DFT results

TeS in P1, conduction electrons; r2SCAN + spin-orbit coupling (remark: The undoped crystal's own electrons and holes change the coefficient by 10 μV/K or more up to 10¹⁸ per cm³ at 900 K, and the second set's often at heavier doping and lower temperature too. Those values hang on the gap, and on giving electrons and holes the same relaxation time. r2SCAN usually makes a gap too narrow. HSE06 gives these bands a gap of 1.33 eV); Seebeck coefficient at room temperature and a carrier concentration of 1e+18 cm⁻³: -445 μV/K; Seebeck coefficient at room temperature and a carrier concentration of 1e+19 cm⁻³: -251 μV/K; Seebeck coefficient at room temperature and a carrier concentration of 1e+20 cm⁻³: -93 μV/K; Seebeck coefficient at room temperature and a carrier concentration of 1e+21 cm⁻³: -49 μV/K
SrYAgSeS2 in Cmcm, p-type transport; r2SCAN + spin-orbit coupling; Seebeck coefficient at room temperature and a carrier concentration of 1e+18 cm⁻³: 513 μV/K; Seebeck coefficient at room temperature and a carrier concentration of 1e+19 cm⁻³: 320 μV/K; Seebeck coefficient at room temperature and a carrier concentration of 1e+20 cm⁻³: 163 μV/K; Seebeck coefficient at room temperature and a carrier concentration of 1e+21 cm⁻³: 60 μV/K
BaNbF7 in P2_1/m, conduction electrons; HSE06 + spin-orbit coupling (remark: The electrons are so heavy that they may hop rather than move in bands, which the calculation assumes); Seebeck coefficient at room temperature and a carrier concentration of 1e+18 cm⁻³: -791 μV/K; Seebeck coefficient at room temperature and a carrier concentration of 1e+19 cm⁻³: -592 μV/K; Seebeck coefficient at room temperature and a carrier concentration of 1e+20 cm⁻³: -394 μV/K; Seebeck coefficient at room temperature and a carrier concentration of 1e+21 cm⁻³: -194 μV/K
K2SiO2(NH2)2 in P2_1/c, conduction electrons; HSE06 + spin-orbit coupling; Seebeck coefficient at room temperature and a carrier concentration of 1e+18 cm⁻³: -398 μV/K; Seebeck coefficient at room temperature and a carrier concentration of 1e+19 cm⁻³: -207 μV/K; Seebeck coefficient at room temperature and a carrier concentration of 1e+20 cm⁻³: -65 μV/K
L12 Pt3Pb, p-type transport; r2SCAN + spin-orbit coupling (remark: The undoped crystal's own electrons and holes change the coefficient by 10 μV/K or more up to 10²¹ per cm³ at 300 K, up to 10²¹ at 600 K and up to 10²¹ at 900 K, and the second set's often at heavier doping and lower temperature too. Those values hang on the overlap, and on giving electrons and holes the same relaxation time. HSE06 gives these bands no gap); Seebeck coefficient at room temperature and a carrier concentration of 1e+18 cm⁻³: 29 μV/K; Seebeck coefficient at room temperature and a carrier concentration of 1e+19 cm⁻³: 29 μV/K; Seebeck coefficient at room temperature and a carrier concentration of 1e+20 cm⁻³: 30 μV/K; Seebeck coefficient at room temperature and a carrier concentration of 1e+21 cm⁻³: 32 μV/K
Ba2LaTaO6 in C2/m, p-type transport; HSE06 + spin-orbit coupling; Seebeck coefficient at room temperature and a carrier concentration of 1e+18 cm⁻³: 758 μV/K; Seebeck coefficient at room temperature and a carrier concentration of 1e+19 cm⁻³: 559 μV/K; Seebeck coefficient at room temperature and a carrier concentration of 1e+20 cm⁻³: 362 μV/K; Seebeck coefficient at room temperature and a carrier concentration of 1e+21 cm⁻³: 170 μV/K
AgGeSbO5 in C2/c, conduction electrons; r2SCAN + spin-orbit coupling (remark: The undoped crystal's own electrons and holes change the coefficient by 10 μV/K or more up to 10¹⁸ per cm³ at 900 K, and the second set's often at heavier doping and lower temperature too. Those values hang on the gap, and on giving electrons and holes the same relaxation time. r2SCAN usually makes a gap too narrow. HSE06 gives these bands a gap of 2.05 eV); Seebeck coefficient at room temperature and a carrier concentration of 1e+18 cm⁻³: -346 μV/K; Seebeck coefficient at room temperature and a carrier concentration of 1e+19 cm⁻³: -162 μV/K; Seebeck coefficient at room temperature and a carrier concentration of 1e+20 cm⁻³: -45 μV/K
Y2CH2 in P-3m1, p-type transport; HSE06 + spin-orbit coupling; Seebeck coefficient at room temperature and a carrier concentration of 1e+18 cm⁻³: -32 μV/K; Seebeck coefficient at room temperature and a carrier concentration of 1e+19 cm⁻³: -29 μV/K; Seebeck coefficient at room temperature and a carrier concentration of 1e+20 cm⁻³: 11 μV/K
SrSnTe2 in P4/mmm, p-type transport; HSE06 + spin-orbit coupling; Seebeck coefficient at room temperature and a carrier concentration of 1e+18 cm⁻³: 240 μV/K; Seebeck coefficient at room temperature and a carrier concentration of 1e+19 cm⁻³: 99 μV/K; Seebeck coefficient at room temperature and a carrier concentration of 1e+20 cm⁻³: 80 μV/K
ZnZrO3 in R-3c, conduction electrons; r2SCAN + spin-orbit coupling; Seebeck coefficient at room temperature and a carrier concentration of 1e+18 cm⁻³: -406 μV/K; Seebeck coefficient at room temperature and a carrier concentration of 1e+19 cm⁻³: -215 μV/K; Seebeck coefficient at room temperature and a carrier concentration of 1e+20 cm⁻³: -70 μV/K; Seebeck coefficient at room temperature and a carrier concentration of 1e+21 cm⁻³: -44 μV/K
MgZn3Se4 in P-43m, conduction electrons; HSE06 + spin-orbit coupling; Seebeck coefficient at room temperature and a carrier concentration of 1e+18 cm⁻³: -255 μV/K; Seebeck coefficient at room temperature and a carrier concentration of 1e+19 cm⁻³: -94 μV/K; Seebeck coefficient at room temperature and a carrier concentration of 1e+20 cm⁻³: -24 μV/K
AgCoS2 in R-3m, holes; r2SCAN + spin-orbit coupling (remark: The undoped crystal's own electrons and holes change the coefficient by 10 μV/K or more up to 10¹⁹ per cm³ at 600 K and up to 10²⁰ at 900 K, and the second set's often at heavier doping and lower temperature too. Those values, of which some even have their sign reversed, hang on the gap, and on giving electrons and holes the same relaxation time. r2SCAN usually makes a gap too narrow. HSE06 gives these bands a gap of 1.23 eV); Seebeck coefficient at room temperature and a carrier concentration of 1e+18 cm⁻³: 623 μV/K; Seebeck coefficient at room temperature and a carrier concentration of 1e+19 cm⁻³: 426 μV/K; Seebeck coefficient at room temperature and a carrier concentration of 1e+20 cm⁻³: 238 μV/K; Seebeck coefficient at room temperature and a carrier concentration of 1e+21 cm⁻³: 86 μV/K
BrCl in Cmcm, p-type transport; HSE06 + spin-orbit coupling; Seebeck coefficient at room temperature and a carrier concentration of 1e+18 cm⁻³: 647 μV/K; Seebeck coefficient at room temperature and a carrier concentration of 1e+19 cm⁻³: 449 μV/K; Seebeck coefficient at room temperature and a carrier concentration of 1e+20 cm⁻³: 259 μV/K; Seebeck coefficient at room temperature and a carrier concentration of 1e+21 cm⁻³: 128 μV/K
Sr2BiGaO6 in I4/m, p-type transport; r2SCAN + spin-orbit coupling (remark: The undoped crystal's own electrons and holes change the coefficient by 10 μV/K or more up to 10¹⁹ per cm³ at 900 K, and the second set's often at heavier doping and lower temperature too. Those values hang on the gap, and on giving electrons and holes the same relaxation time. r2SCAN usually makes a gap too narrow. HSE06 gives these bands a gap of 1.80 eV); Seebeck coefficient at room temperature and a carrier concentration of 1e+18 cm⁻³: 749 μV/K; Seebeck coefficient at room temperature and a carrier concentration of 1e+19 cm⁻³: 550 μV/K; Seebeck coefficient at room temperature and a carrier concentration of 1e+20 cm⁻³: 352 μV/K; Seebeck coefficient at room temperature and a carrier concentration of 1e+21 cm⁻³: 160 μV/K
Ca3UO6 in R-3, p-type transport; r2SCAN + spin-orbit coupling; Seebeck coefficient at room temperature and a carrier concentration of 1e+18 cm⁻³: 641 μV/K; Seebeck coefficient at room temperature and a carrier concentration of 1e+19 cm⁻³: 444 μV/K; Seebeck coefficient at room temperature and a carrier concentration of 1e+20 cm⁻³: 253 μV/K; Seebeck coefficient at room temperature and a carrier concentration of 1e+21 cm⁻³: 105 μV/K
Rb2CdCl4 in I4/mmm, conduction electrons; HSE06 + spin-orbit coupling; Seebeck coefficient at room temperature and a carrier concentration of 1e+18 cm⁻³: -403 μV/K; Seebeck coefficient at room temperature and a carrier concentration of 1e+19 cm⁻³: -213 μV/K; Seebeck coefficient at room temperature and a carrier concentration of 1e+20 cm⁻³: -72 μV/K
SrBiVO5 in P-1, electrons; HSE06 + spin-orbit coupling; Seebeck coefficient at room temperature and a carrier concentration of 1e+18 cm⁻³: -666 μV/K; Seebeck coefficient at room temperature and a carrier concentration of 1e+19 cm⁻³: -468 μV/K; Seebeck coefficient at room temperature and a carrier concentration of 1e+20 cm⁻³: -274 μV/K; Seebeck coefficient at room temperature and a carrier concentration of 1e+21 cm⁻³: -104 μV/K
CsAlBr4 in Pnma, conduction electrons; r2SCAN + spin-orbit coupling; Seebeck coefficient at room temperature and a carrier concentration of 1e+18 cm⁻³: -374 μV/K; Seebeck coefficient at room temperature and a carrier concentration of 1e+19 cm⁻³: -187 μV/K; Seebeck coefficient at room temperature and a carrier concentration of 1e+20 cm⁻³: -56 μV/K
Ruddlesden-Popper Ba2ZrO4 in I4/mmm, electrons; r2SCAN + spin-orbit coupling; Seebeck coefficient at room temperature and a carrier concentration of 1e+18 cm⁻³: -522 μV/K; Seebeck coefficient at room temperature and a carrier concentration of 1e+19 cm⁻³: -324 μV/K; Seebeck coefficient at room temperature and a carrier concentration of 1e+20 cm⁻³: -131 μV/K; Seebeck coefficient at room temperature and a carrier concentration of 1e+21 cm⁻³: -21 μV/K
rosenhahnite (Ca3Si3O8(OH)2), conduction electrons; r2SCAN + spin-orbit coupling; Seebeck coefficient at room temperature and a carrier concentration of 1e+18 cm⁻³: -401 μV/K; Seebeck coefficient at room temperature and a carrier concentration of 1e+19 cm⁻³: -210 μV/K; Seebeck coefficient at room temperature and a carrier concentration of 1e+20 cm⁻³: -67 μV/K
RbGaCl4 in Pnma, electrons; HSE06 + spin-orbit coupling; Seebeck coefficient at room temperature and a carrier concentration of 1e+18 cm⁻³: -411 μV/K; Seebeck coefficient at room temperature and a carrier concentration of 1e+19 cm⁻³: -220 μV/K; Seebeck coefficient at room temperature and a carrier concentration of 1e+20 cm⁻³: -73 μV/K; Seebeck coefficient at room temperature and a carrier concentration of 1e+21 cm⁻³: -30 μV/K
CdAl4P4Se in R3m, p-type transport; HSE06 + spin-orbit coupling; Seebeck coefficient at room temperature and a carrier concentration of 1e+18 cm⁻³: 458 μV/K; Seebeck coefficient at room temperature and a carrier concentration of 1e+19 cm⁻³: 263 μV/K; Seebeck coefficient at room temperature and a carrier concentration of 1e+20 cm⁻³: 91 μV/K; Seebeck coefficient at room temperature and a carrier concentration of 1e+21 cm⁻³: 44 μV/K
BiAsO4 in P21/c, holes; r2SCAN + spin-orbit coupling; Seebeck coefficient at room temperature and a carrier concentration of 1e+18 cm⁻³: 686 μV/K; Seebeck coefficient at room temperature and a carrier concentration of 1e+19 cm⁻³: 488 μV/K; Seebeck coefficient at room temperature and a carrier concentration of 1e+20 cm⁻³: 293 μV/K; Seebeck coefficient at room temperature and a carrier concentration of 1e+21 cm⁻³: 120 μV/K
CsAlCl4 in Pnma, holes; r2SCAN + spin-orbit coupling (remark: The holes are so heavy that they may hop rather than move in bands, which the calculation assumes); Seebeck coefficient at room temperature and a carrier concentration of 1e+18 cm⁻³: 714 μV/K; Seebeck coefficient at room temperature and a carrier concentration of 1e+19 cm⁻³: 515 μV/K; Seebeck coefficient at room temperature and a carrier concentration of 1e+20 cm⁻³: 317 μV/K; Seebeck coefficient at room temperature and a carrier concentration of 1e+21 cm⁻³: 120 μV/K
Ag2SeO3 in P2_1/c, p-type transport; HSE06 + spin-orbit coupling; Seebeck coefficient at room temperature and a carrier concentration of 1e+18 cm⁻³: 734 μV/K; Seebeck coefficient at room temperature and a carrier concentration of 1e+19 cm⁻³: 535 μV/K; Seebeck coefficient at room temperature and a carrier concentration of 1e+20 cm⁻³: 338 μV/K; Seebeck coefficient at room temperature and a carrier concentration of 1e+21 cm⁻³: 148 μV/K
In4As3P in Pmm2, holes; r2SCAN + spin-orbit coupling (remark: The undoped crystal's own electrons and holes change the coefficient by 10 μV/K or more up to 10¹⁸ per cm³ at 600 K and up to 10¹⁹ at 900 K, and the second set's often at heavier doping and lower temperature too. Those values, of which some even have their sign reversed, hang on the gap, and on giving electrons and holes the same relaxation time. r2SCAN usually makes a gap too narrow. HSE06 gives these bands a gap of 0.59 eV); Seebeck coefficient at room temperature and a carrier concentration of 1e+18 cm⁻³: 447 μV/K; Seebeck coefficient at room temperature and a carrier concentration of 1e+19 cm⁻³: 259 μV/K; Seebeck coefficient at room temperature and a carrier concentration of 1e+20 cm⁻³: 110 μV/K; Seebeck coefficient at room temperature and a carrier concentration of 1e+21 cm⁻³: 40 μV/K
CaPd3Ti4O12 in Im-3, holes; r2SCAN + spin-orbit coupling (remark: The undoped crystal's own electrons and holes change the coefficient by 10 μV/K or more up to 10¹⁹ per cm³ at 600 K and up to 10²⁰ at 900 K, and the second set's often at heavier doping and lower temperature too. Those values, of which some even have their sign reversed, hang on the gap, and on giving electrons and holes the same relaxation time. r2SCAN usually makes a gap too narrow. HSE06 gives these bands a gap of 2.12 eV; The holes are so heavy that they may hop rather than move in bands, which the calculation assumes); Seebeck coefficient at room temperature and a carrier concentration of 1e+18 cm⁻³: 762 μV/K; Seebeck coefficient at room temperature and a carrier concentration of 1e+19 cm⁻³: 564 μV/K; Seebeck coefficient at room temperature and a carrier concentration of 1e+20 cm⁻³: 366 μV/K; Seebeck coefficient at room temperature and a carrier concentration of 1e+21 cm⁻³: 173 μV/K
Cd2P2O7 in P-1, electrons; HSE06 + spin-orbit coupling; Seebeck coefficient at room temperature and a carrier concentration of 1e+18 cm⁻³: -387 μV/K; Seebeck coefficient at room temperature and a carrier concentration of 1e+19 cm⁻³: -198 μV/K; Seebeck coefficient at room temperature and a carrier concentration of 1e+20 cm⁻³: -61 μV/K
SrLa4Al4TiO15 in Cmmm, p-type transport; HSE06 + spin-orbit coupling; Seebeck coefficient at room temperature and a carrier concentration of 1e+18 cm⁻³: 696 μV/K; Seebeck coefficient at room temperature and a carrier concentration of 1e+19 cm⁻³: 498 μV/K; Seebeck coefficient at room temperature and a carrier concentration of 1e+20 cm⁻³: 305 μV/K; Seebeck coefficient at room temperature and a carrier concentration of 1e+21 cm⁻³: 129 μV/K
BaCuSb in P6_3/mmc, p-type transport; HSE06 + spin-orbit coupling; Seebeck coefficient at room temperature and a carrier concentration of 1e+18 cm⁻³: 21 μV/K; Seebeck coefficient at room temperature and a carrier concentration of 1e+19 cm⁻³: 65 μV/K; Seebeck coefficient at room temperature and a carrier concentration of 1e+20 cm⁻³: 35 μV/K
nitratine (NaNO3) in R-3c, electrons; HSE06 + spin-orbit coupling; Seebeck coefficient at room temperature and a carrier concentration of 1e+18 cm⁻³: -623 μV/K; Seebeck coefficient at room temperature and a carrier concentration of 1e+19 cm⁻³: -425 μV/K; Seebeck coefficient at room temperature and a carrier concentration of 1e+20 cm⁻³: -232 μV/K; Seebeck coefficient at room temperature and a carrier concentration of 1e+21 cm⁻³: -73 μV/K
Sr3Y(BO3)3 in R-3, p-type transport; HSE06 + spin-orbit coupling (remark: The holes are so heavy that they may hop rather than move in bands, which the calculation assumes); Seebeck coefficient at room temperature and a carrier concentration of 1e+18 cm⁻³: 780 μV/K; Seebeck coefficient at room temperature and a carrier concentration of 1e+19 cm⁻³: 582 μV/K; Seebeck coefficient at room temperature and a carrier concentration of 1e+20 cm⁻³: 383 μV/K; Seebeck coefficient at room temperature and a carrier concentration of 1e+21 cm⁻³: 181 μV/K